tetragonal Ca-Al compound CaAl4(100) (#139), 6.4 Å thick layer by PBEsol+D3 => N(E) within ~0.2 eV of E_F 0.539 states/eV per atom